Crystal & Symmetry & System & Theory & Result \\
\hline
trigonal Hf4SeS3Te4 & No. 156 & two-dimensional (2D) nanosheet, 1 layer & PBE+D3(BJ) & ⟨d_NN⟩ 2.661 Å; distance between the outermost atomic planes 3.426 Å; a-axis length 7.538 Å \\
orthorhombic Zn2MgO3(001) slab & No. 71 & 18.0 Å film & DFT (PBEsol) & ⟨d_NN⟩ 2.086 Å; film thickness measured between the outermost atomic centers 16.35 Å; minimum atomic pair distance r_min 2.014 Å \\
monoclinic Au5Li2(100) slab & No. 12 & 4.7 Å film & DFT (PBEsol) & ⟨d_NN⟩ 2.760 Å; film thickness measured between the outermost atomic centers 3.958 Å; minimum atomic pair distance r_min 2.750 Å \\
monoclinic Cd2ZnMg3Te6(010) slab & No. 8 & 20.4 Å film & DFT (r2SCAN) & ⟨d_NN⟩ 2.729 Å; film thickness measured between the outermost atomic centers 18.71 Å; minimum atomic pair distance r_min 2.626 Å \\
monoclinic WGeSi(001) slab & No. 12 & 18.3 Å film & DFT (PBE) & ⟨d_NN⟩ 2.619 Å; film thickness measured between the outermost atomic centers 17.20 Å; minimum atomic pair distance r_min 2.545 Å \\
fluorite-type CoSi2(111) slab & No. 225 & 9.3 Å film & DFT (PBE) & ⟨d_NN⟩ 2.312 Å; film thickness measured between the outermost atomic centers 7.610 Å; minimum atomic pair distance r_min 2.292 Å \\
rutile GeO2 & P42/mnm & (100) surface, 11.2 Å film & DFT (PBE) & ⟨d_NN⟩ 1.875 Å; film thickness measured between the outermost atomic centers 10.92 Å; minimum atomic pair distance r_min 1.836 Å \\
In & I4/mmm & (100) surface, 10.1 Å film & DFT (r2SCAN) & ⟨d_NN⟩ 3.208 Å; film thickness measured between the outermost atomic centers 7.920 Å; minimum atomic pair distance r_min 3.208 Å \\
tetragonal ZnMgO2(001) slab & No. 141 & 6.4 Å film & DFT (PBEsol) & ⟨d_NN⟩ 2.104 Å; film thickness measured between the outermost atomic centers 4.355 Å; minimum atomic pair distance r_min 2.076 Å \\
trigonal PtSeTe(11-20) slab & No. 156 & 3.9 Å film & DFT (PBEsol) & ⟨d_NN⟩ 2.502 Å; film thickness measured between the outermost atomic centers 2.705 Å; minimum atomic pair distance r_min 2.497 Å \\
rhombohedral TaZrC2(10-10) slab & No. 166 & 5.6 Å film & DFT (PBEsol) & ⟨d_NN⟩ 2.072 Å; film thickness measured between the outermost atomic centers 4.435 Å; minimum atomic pair distance r_min 1.989 Å \\
monoclinic NiRuGeSi(100) slab & No. 4 & 9.4 Å film & DFT (r2SCAN) & ⟨d_NN⟩ 2.388 Å; film thickness measured between the outermost atomic centers 7.873 Å; minimum atomic pair distance r_min 2.357 Å \\
Janus PtSSe & No. 156 & two-dimensional (2D) nanosheet, 1 layer & PBE+D3(BJ) & ⟨d_NN⟩ 2.444 Å; distance between the outermost atomic planes 2.572 Å; a-axis length 3.622 Å \\
Sb2SSeTe & R3m & sheet, 2 layers & PBE+D3(BJ) & ⟨d_NN⟩ 2.823 Å; distance between the outermost atomic planes 16.51 Å; mean layer spacing 9.476 Å \\
trigonal Mg2SrN2(11-20) slab & No. 164 & 7.3 Å film & DFT (PBE) & ⟨d_NN⟩ 2.185 Å; film thickness measured between the outermost atomic centers 5.530 Å; minimum atomic pair distance r_min 2.074 Å \\
trigonal TiSTe & No. 156 & two-dimensional (2D) nanosheet, 3 layers & PBE+D3(BJ) & ⟨d_NN⟩ 2.522 Å; distance between the outermost atomic planes 15.42 Å; mean layer spacing 6.124 Å \\
orthorhombic BaPd2SbBi(010) slab & No. 25 & 7.3 Å film & DFT (PBE) & ⟨d_NN⟩ 2.872 Å; film thickness measured between the outermost atomic centers 5.332 Å; minimum atomic pair distance r_min 2.644 Å \\
FeCrSi2 & P21 & (001) surface, 13.5 Å film & DFT (PBEsol) & ⟨d_NN⟩ 2.280 Å; film thickness measured between the outermost atomic centers 12.65 Å; minimum atomic pair distance r_min 2.200 Å \\
alpha-GeS & - & two-dimensional (2D) nanosheet, 1 layer & rev-vdW-DF2 & ⟨d_NN⟩ 2.413 Å; distance between the outermost atomic planes 2.584 Å; a-axis length 3.640 Å; unit-cell parameter b 4.398 Å \\
tetragonal TaAlO4(100) slab & No. 119 & 5.7 Å film & DFT-LDA & ⟨d_NN⟩ 1.837 Å; film thickness measured between the outermost atomic centers 4.533 Å; minimum atomic pair distance r_min 1.721 Å \\
trigonal TiZrHfSe6 & No. 149 & two-dimensional (2D) nanosheet, 1 layer & PBE+D3(BJ) & ⟨d_NN⟩ 2.603 Å; distance between the outermost atomic planes 3.162 Å; a-axis length 6.342 Å \\
monoclinic AlBN2(010) slab & No. 8 & 8.2 Å film & DFT (PBEsol) & ⟨d_NN⟩ 1.566 Å; film thickness measured between the outermost atomic centers 7.015 Å; minimum atomic pair distance r_min 1.438 Å \\
MoWSi4 & - & (100) slab, about 8 Å thick ({001} on the underlying tetragonal axes), with As for the outermost Si & DFT (PBE) & ⟨d_NN⟩ 2.628 Å; distance between the outermost atomic planes 6.847 Å; distance from a substituent to the closest unsubstituted atom of the slab 2.696 Å \\
NiAs-type CrSb(11-20) slab & - & 6.0 Å film & DFT (PBE) & ⟨d_NN⟩ 2.695 Å; film thickness measured between the outermost atomic centers 3.999 Å; minimum atomic pair distance r_min 2.690 Å \\